First-principles data

compound & symmetry & system & functional & remark & result & measured \\
\hline
Ga3PAs2 & P3m1 & +0.5% biaxial strain in the (0001) plane & GW (G0W0 from PBEsol) & - & computed energy band gap 1.1 eV & - \\
TiBiFe2O6 & R3 & +1% biaxial strain in the (0001) plane & PBEsol & - & largest on-site spin moment 3.546 Bohr magnetons; strain energy 1.656 meV/atom; mean in-plane stress (negative in compression) 2.514 GPa & - \\
Al3InP4 & P-43m & +1% biaxial strain in the (001) plane & HSE06@PBE & - & computed energy band gap 2.3 eV & - \\
NiSbSe$_4$ & P2/m & - & PET-OMat-S (machine-learned potential) & doubtful: it relaxed to a cell whose proportions differ from the given one's by over 8% & atomic volume 23 Å^3/atom & - \\
BaLa$_3$Sb$_3$S & P$\bar{6}$m2 & 3 GPa & PBE & - & computed energy band gap 0.4 eV & - \\
HfSn2S5Se & P3m1 & - & r2SCAN+D3(BJ) & - & orientationally averaged effective hole mass (harmonic average) 0.585 m_0 & - \\
BiAsO4 & I41/a & +2% biaxial strain in the (001) plane & AM05 & - & computed energy band gap 2.5 eV & - \\
KAg$_3$Se$_2$ & C2/m & under biaxial strain of +2.4% in the (010) plane & PBEsol & doubtful & electronic density of states near the Fermi level (within about 0.4 eV) 0.061 states/eV per atom & - \\
Hf$_3$Zr$_2$C$_5$ & C2/m & -1.6% uniaxial strain parallel to [001] & PET-OMat-S (machine-learned potential) & - & atomic volume 13 Å^3/atom & - \\
tetragonal YOCl & P4/nmm & +2.25% shear strain between [001] and [100] & HSE06 & - & computed energy band gap 6.5 eV & - \\
MgHg$_5$S$_3$Se$_3$ & P3m1 & - & SevenNet-0 (machine-learned potential) & - & compression modulus 45 GPa & - \\
YSc$_2$In$_2$N$_5$ & R$\bar{3}$m & under biaxial strain of +1.6% in the (0001) plane & PBEsol & - & a 3.332 angstrom; c-axis lattice parameter 39.44 angstrom; density 6.284 g/cm^3; average nearest-neighbor distance ⟨d$_{NN}$⟩ 2.311 angstrom; minimum first-shell distance around Y 2.389 angstrom; maximum distance from Y to its first-shell neighbors 2.389 angstrom & - \\
zirconium nitride fluoride & P4/nmm & - & GW (G0W0 from PBE) & - & computed energy band gap 3.2 eV & - \\
TaNb$_2$AsO$_{10}$ & Pm & - & SCAN & - & orientationally averaged effective hole mass (harmonic average) 1.712 m_0 & - \\
Zn$_2$SeTe & Pmn2$_1$ & - & Stillinger-Weber (force field) & - & lowest optical-branch frequency at the BZ center (negative for an imaginary mode) 76.06 cm-1 & - \\
ditungsten nitride & I4$_1$/amd & - & PBE+rVV10L & doubtful: it includes the strain energy of another functional's geometry & enthalpy of formation -0.1 eV atom⁻¹ & W2N (Fm-3m): formation enthalpy = -17 kcal/mol (298 K) \\